Computed values

formula & case & method & remark & O 1s XPS binding energy shift (initial-state approximation) referenced to the mean of all O sites in the defect-free film [eV] & initial-state O 1s core-level binding energy shift relative to the same atom in the defect-free structure [eV] \\
\hline
amorphous In-Ga-Zn oxide (In:Ga:Zn = 2:3:1) & O atom (bonded to 1 In and 2 Ga; 2.88 Å from the defect) at an O vacancy (charge 0; the missing O was bonded to 2 Ga and 1 Zn; nearest metals Ga at 1.6 Å, Ga at 1.7 Å, Zn at 2.7 Å, Ga at 3.4 Å and Zn at 3.5 Å) & DFT (r2SCAN) & not checked against measurements; a learned potential made the glass; with the core hole its sign may differ & 0.29 & -0.23 \\
amorphous In-Ga-Zn-O (In:Ga:Zn = 1:4:1) & O atom (bonded to 2 Ga and 1 Zn; 3.65 Å from the defect) at interstitial H (charge -1; as a hydroxyl; nearest metals Zn at 2.7 Å, In at 2.7 Å, In at 3.1 Å, Zn at 3.2 Å and Ga at 3.3 Å) & DFT (r2SCAN) & not checked against measurements; a learned potential made the glass; metals trap two of the electrons, and in HSE06 such forms are almost never as stable as charge +1; without the cell's charged background, about 0.2 eV higher per unit of positive charge; with the core hole its sign may differ & -0.25 & 0.05 \\
Ga-Zn-O in the amorphous phase (Ga:Zn at. ratio 1:1) & O atom (bonded to 1 Ga and 3 Zn; 3.42 Å from the defect) at an O vacancy (charge +2; the missing O was bonded to 2 Ga and 1 Zn; nearest metals Ga at 1.7 Å, Ga at 2.0 Å, Zn at 2.3 Å, Ga at 2.6 Å and Ga at 2.7 Å) & DFT (r2SCAN) & not checked against measurements; a learned potential made the glass; without the cell's charged background, about 0.2 eV higher per unit of positive charge; with the core hole its sign may differ & 0.40 & 0.04 \\
In-Zn-O in the amorphous phase (In:Zn at. ratio 1:2) & O atom (bonded to 1 In and 3 Zn; 3.19 Å from the defect) at an O vacancy holding two H (charge +2; as one H on metal and a hydroxyl; the missing O was bonded to 2 In and 2 Zn; nearest metals Zn at 1.9 Å, In at 2.4 Å, Zn at 2.7 Å, In at 2.7 Å and Zn at 3.1 Å) & DFT (r2SCAN) & not checked against measurements; a learned potential made the glass; without the cell's charged background, about 0.2 eV higher per unit of positive charge; with the core hole its sign may differ & -0.28 & 0.07 \\
Ga-Zn-O in the amorphous phase (Ga:Zn at. ratio 5:1) & O atom (bonded to 3 Ga; to 2 Ga without the defect; 2.56 Å from the defect) at an O vacancy with one H 2.1 Å away (charge -1; as H on metal; the missing O was bonded to 3 Ga; the metals nearest to the vacant site are Ga at 1.5 Å, Ga at 1.6 Å, Ga at 2.1 Å, Ga at 3.2 Å and Zn at 3.3 Å) & DFT (r2SCAN) & not checked against measurements; a learned potential made the glass; metals trap two of the electrons; without the cell's charged background, about 0.2 eV higher per unit of positive charge; with the core hole its sign may differ & -0.23 & 0.36 \\
amorphous In-Ga-Zn oxide (In:Ga:Zn = 4:1:1) & O atom (bonded to 4 In; 3.12 Å from the defect) at an O vacancy with one H 3.7 Å away (charge -1; as H on metal; the missing O was bonded to 4 In; the metals nearest to the vacant site are Ga at 1.7 Å, In at 1.7 Å, In at 1.8 Å, In at 3.2 Å and Zn at 3.6 Å) & DFT (r2SCAN) & not checked against measurements; a learned potential made the glass; it may ionize in a larger cell; metals trap two of the electrons, and in HSE06 such forms are almost never as stable as charge +1; without the cell's charged background, about 0.2 eV higher per unit of positive charge; with the core hole its sign may differ & 0.15 & 0.28 \\
amorphous In-Ga-Zn oxide (In:Ga:Zn = 1:1:4) & O atom (bonded to 2 Ga and 1 Zn; 3.97 Å from the defect) at an O vacancy (charge 0; the missing O was bonded to 3 Zn; nearest metals Zn at 1.6 Å, Zn at 1.7 Å, Zn at 2.1 Å, Zn at 3.0 Å and Zn at 3.0 Å) & DFT (r2SCAN) & not checked against measurements; a learned potential made the glass; with the core hole its sign may differ & 0.37 & 0.03 \\
amorphous In-Ga-Zn-O (In:Ga:Zn = 10:1:1) & O atom (bonded to 3 In and 1 Zn; 3.32 Å from the defect) at an O vacancy holding one H (charge -1; as H on metal; the missing O was bonded to 4 In; nearest metals In at 2.0 Å, In at 2.4 Å, Zn at 2.6 Å, In at 2.8 Å and In at 2.8 Å) & DFT (r2SCAN) & not checked against measurements; a learned potential made the glass; it may ionize in a larger cell; metals trap two of the electrons, and in HSE06 such forms are almost never as stable as charge +1; includes a lasting rearrangement of the glass; without the cell's charged background, about 0.2 eV higher per unit of positive charge; with the core hole its sign may differ & 0.34 & 0.05 \\
amorphous In-Ga-Zn-O (In:Ga:Zn = 1:1:2) & O atom (bonded to 2 Ga and 1 Zn; 3.62 Å from the defect) at an O vacancy with one H 3.7 Å away (charge -1; as H on metal; the missing O was bonded to 2 Ga and 1 Zn; the metals nearest to the vacant site are Zn at 1.4 Å, In at 1.9 Å, Zn at 2.3 Å, Ga at 3.0 Å and Zn at 3.3 Å) & DFT (r2SCAN) & not checked against measurements; a learned potential made the glass; metals trap two of the electrons, and in HSE06 such forms are almost never as stable as charge +1; without the cell's charged background, about 0.2 eV higher per unit of positive charge; with the core hole its sign may differ & 0.41 & -0.12 \\
amorphous In-Ga oxide (In:Ga = 2:1) & O atom (bonded to 2 In and 2 Ga; 2.99 Å from the defect) at interstitial H (charge -1; as H on metal; nearest metals Ga at 1.8 Å, In at 1.9 Å, Ga at 2.5 Å, Ga at 2.9 Å and Ga at 3.1 Å) & DFT (r2SCAN) & not checked against measurements; a learned potential made the glass; usually not the lowest form at this charge; without the cell's charged background, about 0.2 eV higher per unit of positive charge; with the core hole its sign may differ & -0.43 & -0.22 \\
Ga-Zn-O in the amorphous phase (Ga:Zn at. ratio 2:1) & O atom (bonded to 3 Ga; 2.94 Å from the defect) at an O vacancy with one H 4.1 Å away (charge -1; as H on metal; the missing O was bonded to 2 Ga and 1 Zn; the metals nearest to the vacant site are Zn at 1.3 Å, Ga at 1.4 Å, Ga at 2.5 Å, Ga at 3.3 Å and Ga at 3.7 Å) & DFT (r2SCAN) & not checked against measurements; a learned potential made the glass; metals trap two of the electrons; includes a lasting rearrangement of the glass; without the cell's charged background, about 0.2 eV higher per unit of positive charge; with the core hole its sign may differ & -0.20 & -0.47 \\
amorphous In-Ga-Zn-O (In:Ga:Zn = 1:2:1) & O atom (bonded to 2 Ga and 2 Zn; 3.15 Å from the defect) at an O vacancy holding one H (charge -1; as H on metal; the missing O was bonded to 1 In, 1 Ga and 1 Zn; nearest metals Ga at 1.6 Å, Zn at 1.7 Å, In at 2.5 Å, Zn at 3.2 Å and Ga at 3.2 Å) & DFT (r2SCAN) & not checked against measurements; a learned potential made the glass; metals trap two of the electrons, and in HSE06 such forms are almost never as stable as charge +1; without the cell's charged background, about 0.2 eV higher per unit of positive charge; with the core hole its sign may differ & 0.07 & -0.47 \\